At the PBEsol+DMFT level, Fe2Co (Fd-3m) (on the lattice of Fe2Pd) shows a maximum dynamically screened moment of a d shell in the paramagnetic state of 1.738 μ_B and a largest equal-time local magnetic moment of any d shell of 2.335 μ_B.

At the r2SCAN level, BaAgSbSe3 (P21/m) shows an electron effective mass m* of 0.29 m0.

At the PET-OMat-S (machine-learned potential) level, CuCNTe (P6₃mc, No. 186) shows an arithmetic mean of the Voigt and Reuss shear moduli of 12.84 GPa, a Hill-averaged Young's modulus of 34.35 GPa, a C11 of 44.91 GPa, a C12 of 23.09 GPa, a C13 of 17.68 GPa and a C33 of 140.0 GPa.

According to r2SCAN, CaMgSe₂ (calcium magnesium selenide) (R3m, No. 160) (remark: without LO-TO splitting) has a top zone-centre optical mode of 310 cm-1.